- Z-phase TaCrN (P4/nmm): PBEsol volume 10.9 Å³ per atom